Calculated properties

| crystal | case | functional | remark | net GPC (Mo, 300 °C) [atoms/nm²] |
|---|---|---|---|---|
| thermal Mo ALD on Mo(110) with Mo(PhMe)2 as the precursor and H2O as the co-reactant | doses: 10 Pa for 2 s then 100 Pa for 10 s, with 5 s purges | a mean-field microkinetic model on RPBE//rev-vdW-DF2 (worse than guessing on published processes) | this model missed its lab check; the model has no sink for the precursor's carbon, so any that stays limits growth; saturation is unsure, as dense layers rebuild the surface; no growth of Mo, with solid Mo2C favoured; that may be false, as this functional puts deposition too far uphill | 0.00 |